Computed values

| Formula | Symmetry | System | Method | Remark | Result |
|---|---|---|---|---|---|
| half-Heusler CoSnTa | - | - | PET-OMat-S (machine-learned potential) | - | formation energy -0.27 eV per atom |
| orthorhombic BiPd2 | Cmc21, orthorhombic | (110) facet, 10.1 Å film | HSE03 | - | work function 4.32 eV |
| hexagonal BaBiPt | P-6m2, hexagonal | point defect H_i⁰, 24-atom cell | HSE06 | - | density of states within about 0.4 eV of the Fermi level 0.503 states/eV per atom |
| cubic CoPtZn2 | Fm-3m, cubic | point defect Ga_Zn, 1 in 16 | HSE06 | doubtful: it includes the strain energy of another functional's geometry | substitution energy -0.79 eV |
| tetragonal ordered Cd0.25Hg0.25Zn0.5Te | P-4m2, tetragonal | - | r2SCAN | - | lattice constant a 4.467 Å; lattice constant c 12.75 Å |
| InGaAlSb3 | P3m1 | neutral In vacancy (site 2 of 2), 36-atom cell | LDA | doubtful: the moment doesn't fit the electron count, so bands are partly filled on this k-mesh | net spin moment of the cell 0.730 μB; largest spin moment on one atom 0.211 μB |
| Mg2Ir5B2As | P4/mbm | F substituting for B, 1 in 12 | r2SCAN+SOC | - | density of states within about 0.4 eV of the Fermi level 0.272 states/eV per atom |
| orthorhombic SbSc5Si2 | Fmmm, orthorhombic | point defect Lu_Sc (4-fold site), 1 in 20 | optB88-vdW | doubtful: it includes the strain energy of another functional's geometry | substitution energy 0.30 eV |
| lithium niobate-type MgO3Ti | - | (11-20) facet, 10.1 Å film | r2SCAN+D3(BJ) | - | electron affinity 4.01 eV |
| monoclinic B7Mg | C2/m, monoclinic | point defect Sr_Mg (2-fold site), 1 in 8 | SCAN+rVV10 | doubtful: it includes the strain energy of another functional's geometry | substitution energy -0.97 eV |
| orthorhombic Co4Fe4NiPt | Amm2, orthorhombic | (010) facet, 7.2 Å film | HSE06 | - | work function 4.29 eV |
| tetragonal Ir2MgO6 | P42/mnm, tetragonal | point defect V_Ir⁰, 36-atom cell | vdW-DF-cx | - | density of states within about 0.4 eV of the Fermi level 0.503 states/eV per atom |
| tetragonal AlAsB2P2 | I-4m2, tetragonal | (100) facet, 3.4 Å film | r2SCAN | - | ionization potential 5.12 eV |
| tetragonal Np3O4Se4Th | I4mm, tetragonal | - | r2SCAN | doubtful: it includes the strain energy of another functional's geometry | energy of mixing from NpOSe and ThOSe in the P4/nmm structure 17.51 meV/atom |
| PdAu3Cu2In3 | P-62m | (10-10) surface, 13.2 Å film | vdW-DF3-opt1 | - | work function 4.94 eV |
| BaZnTiSe4 | P4/nbm | (100) surface, 16.3 Å film | PET-OMat-S (machine-learned potential) | - | surface energy 0.15 J/m² |
| cubic CuF3K | - | point defect V_Cu⁰, 40-atom cell, from the pure elements | rev-vdW-DF2 | doubtful: it includes the strain energy of another functional's geometry | formation energy 1.69 eV |
| hexagonal N5Nb3V2 | P-6m2, hexagonal | - | r2SCAN | - | density of states within about 0.4 eV of the Fermi level 0.174 states/eV per atom |
| In2SSe2 | C2/m | sheet, 2 layers | HISS | - | mean electron effective mass 0.19 electron masses |
| CrPd8 | I4/mmm | (100) surface, 8.2 Å film | PBEsol | not the ground state | surface energy 2.07 J/m² |
| trigonal Au2Pt | P-3m1, trigonal | (0001) facet, 14.1 Å film | r2SCAN | - | density of states within about 0.2 eV of the Fermi level 0.415 states/eV per atom |
| V2WPd12 | I4/m | - | BEEF-vdW | - | volume 15.2 Å³ per atom |
| tetragonal ordered Sn0.5Si0.5O2 | I41md, tetragonal | - | SevenNet-l3i5 (machine-learned potential) | doubtful: the cell and its end members may not have kept one structure | energy of mixing from SiO2 and SnO2 in the P42/mnm structure 134.3 meV/atom |
| monoclinic Ge3NiPd2Si | Cm, monoclinic | - | r2SCAN | - | density 7.676 g/cm³; mean distance to the nearest neighbour 2.436 Å; lattice constant a 17.86 Å; lattice constant b 3.828 Å; lattice constant c 6.598 Å; β of the conventional cell 97.02 ° |